formula & symmetry & case & functional & remark & result & expt. \\
\hline
Mg$_4$Cu$_3$ZnGe$_4$ & P$\bar{4}$3m & - & r²SCAN+rVV10 & - & crystallographic density D$_x$ 5.22 g/cm³; energy relative to the most stable decomposition products 70 meV/atom; atomization energy per atom 3.27 eV per atom; N(E$_F$) 0.33 per eV per atom & - \\
AlN & F-43m & temperature: 300 & Boltzmann equation in r²SCAN & - & isotropic average of the lattice thermal conductivity at room temperature at the r2SCAN level 313.0 W/m·K; lattice thermal conductivity along the least conductive direction at room temperature (BTE, r2SCAN) 312.86 W/m·K; ratio of κ$_L$ in the most conductive direction to that in the least conductive at room temperature (Boltzmann transport, r²SCAN) 1.00; average phonon linewidth-to-frequency ratio at room temperature from the Boltzmann transport equation with r2SCAN 0.20 %; Wigner coherence term as a fraction of the total lattice thermal conductivity at room temperature (r2SCAN, Boltzmann transport) 1.00 % & AlN (P63mc): thermal conductivity = 250 W/(m K) (ceramic) \\
NaPTeO$_5$ & P$\bar{1}$ & - & G0W0@r²SCAN & - & calculated lowest direct QP bandgap (G0W0, before subtracting the exciton binding energy) 6.20 eV & - \\
AgCuO$_2$ & I4$_1$/a & - & r²SCAN+U & - & magnetic moment 0.00 μ_B/atom & - \\
Re3C & R-3c & (01-12) surface & r2SCAN & - & work function 4.72 eV & - \\
double perovskite Cs$_2$AgGaBr$_6$ & - & - & r²SCAN+rVV10 & - & crystallographic density D$_x$ 4.96 g/cm³; energy relative to the most stable decomposition products 40 meV/atom; atomization energy per atom 2.98 eV per atom & - \\
Cs$_2$CrO$_4$ & Pnma & temperature: 300 & Boltzmann equation in PET-MAD, on a structure that the potential relaxed and DFT didn't & - & average phonon linewidth-to-frequency ratio at room temperature from the Boltzmann transport equation with a machine-learned interatomic potential 13.56 % & - \\
CaAl$_2$O$_4$ & P2$_1$/m & temperature: 300, mass of: Al, mass: 58.9 & Boltzmann equation in PET-MAD, on a structure that the potential relaxed and DFT didn't, with Al's mass set to 58.9 & - & proportion of lattice thermal conductivity due to intermode tunnelling at room temperature (Boltzmann transport, ML interatomic potential, modified mass for one element) 4.11 %; four-phonon scattering fraction for heat-carrying phonons at room temperature (BTE, MLIP, one element's mass changed) 2.8 %; phonon mean free path at 50% cumulative lattice thermal conductivity at room temperature (BTE, machine-learning potential, one element's mass changed) 50.2 nm; lattice thermal conductivity along the a axis at room temperature from the Boltzmann transport equation using a machine learning interatomic potential, with the mass of one element altered 14.56 W/m·K; b-axis lattice thermal conductivity κ$_{lat}$ at room temperature with mass substitution on one element (machine-learned interatomic potential, phonon BTE) 14.88 W/m·K; c-axis κ$_L$ at room temperature (MLIP, phonon BTE, one element's mass modified) 10.54 W/m·K & - \\
KIn3Se4 & Pm-3m & - & a learned potential, on a structure that the potential relaxed and DFT didn't & - & MLIP-relaxed volume (no DFT relaxation) 24.91 Å³ per atom; formation energy from a machine-learning potential on its own relaxed structure without DFT relaxation -0.624 eV per atom; MLIP energy above competing phases (MLIP-relaxed structure, no DFT relaxation) 245 meV/atom & - \\
Bi$_2$Se$_2$S & P$\bar{3}$m1 & - & r2SCAN & - & shear modulus μ 13 GPa; elastic modulus (E) 33 GPa & - \\
BeW6O12 & R-3 & - & r2SCAN & - & B$_0$ 153 GPa & - \\
HfCuPS & P3m1 & - & r2SCAN & - & calculated E$_{gap}$ 0.31 eV & - \\
MgCN$_2$ & R$\bar{3}$m & temperature: 300 & r2SCAN & - & largest eigenvalue of κ$_{lat}$ (r2SCAN, phonon BTE, T = 300 K) 28.41 W/m·K; average lattice thermal conductivity κ$_L$ at room temperature without isotope scattering (Boltzmann transport equation, r2SCAN) 25.77 W/m·K; 4ph scattering rate Γ$_{4ph}$ normalised by the total rate for heat-carrying modes at room temperature (BTE with r2SCAN force constants) 26.0 %; cutoff MFP giving half of the total lattice thermal conductivity at room temperature by the BTE with the r2SCAN meta-GGA 22.8 nm; lattice thermal conductivity along the a axis at room temperature from the Boltzmann transport equation with r2SCAN 23.08 W/m·K; b-axis lattice thermal conductivity at room temperature from the Boltzmann transport equation with r2SCAN 23.08 W/m·K & - \\
NaMo$_3$Tc$_3$Te$_6$Se$_2$ & R3 & - & HSE06 & - & calculated minimum direct energy gap 1.40 eV & - \\
HfW$_2$O$_8$ & C2/c & - & r²SCANh & without LO-TO splitting & maximum zone-center phonon frequency (no LO-TO splitting) 987 1/cm & - \\
Co$_5$Pt(111) surface & Cmmm & - & r2SCAN & - & work function 4.56 eV & - \\
GeSiO$_4$ & I$\bar{4}$ & - & r²SCAN0 & - & calculated minimum direct energy gap 8.17 eV; crystallographic density D$_x$ 2.97 g/cm³; energy relative to the most stable decomposition products 46 meV/atom & - \\
Mo3NiB3 & Cmcm & - & r2SCAN & - & atomic volume 10.2 Å³ per atom & - \\
Zr$_2$RhIr$_3$Zn$_2$ & Pn$\bar{3}$m & - & r2SCAN & - & E$_f$ -0.77 eV per atom & - \\
Zr$_3$Pd & Cmcm & - & r2SCAN & - & shear modulus μ 31 GPa; elastic modulus (E) 86 GPa & - \\
HfZn2Al & P4/mmm & start: r²SCAN & G0W0@r²SCAN & - & τ$_e$ at 2 eV (G₀W₀) 10.9 fs; electron inelastic mean free path λ at 2 eV in the G0W0 approximation 7.8 nm; hot-hole lifetime at 2 eV (G0W0) 6.1 fs; G0W0 hole inelastic mean free path at 2 eV 4.3 nm; electron inelastic mean free path λ at 5 eV in the G0W0 approximation 1.8 nm & - \\
AgScTe$_2$(0001) surface & R$\bar{3}$m & - & r2SCAN & perhaps lowered by a distortion & surface energy γ 0.26 J m⁻² & - \\
Cu$_2$ZnO$_2$ & I4/mmm & - & r2SCAN & - & atomic volume 17.8 Å³ per atom & - \\
HfOS & P2$_1$3 & - & HSE06 & - & calculated E$_{gap}$ 4.01 eV & - \\
BaS8 & C2/c & - & r2SCAN & - & lowest r2SCAN phonon frequency among zone-center optical and cell-doubling modes -16 1/cm & - \\
CaY$_2$Se$_3$ & P$\bar{3}$m1 & - & r2SCAN & - & magnetic moment 0.00 μ_B/atom & - \\
Bi$_3$Rh$_3$O$_{11}$ & P$\bar{1}$ & - & r2SCAN & - & crystallographic density D$_x$ 8.65 g/cm³; energy relative to the most stable decomposition products 163 meV/atom; atomization energy per atom 4.12 eV per atom; N(E$_F$) 0.41 per eV per atom & - \\
HfZrCo2Sb2 & P-4m2 & (112) surface, no spin & r2SCAN & - & ionization energy 4.05 eV & - \\
MgAs$_4$(210) surface & P4$_1$2$_1$2 & - & r2SCAN & - & surface energy γ 0.70 J m⁻² & - \\
CsGaP$_2$ & P2$_1$/c & - & r2SCAN & - & shear modulus μ 17 GPa; elastic modulus (E) 45 GPa & - \\
K$_6$NaMg$_7$H$_8$F$_{13}$ & Pmm2 & carriers: holes & HSE06 with spin-orbit coupling where it matters, averaged at 300 K, over all directions & - & HSE06 mean hole effective mass m$_h$* 1.18 m_0 & - \\
RhIrO$_4$ & Cmmm & - & r2SCAN & - & B$_0$ 277 GPa & - \\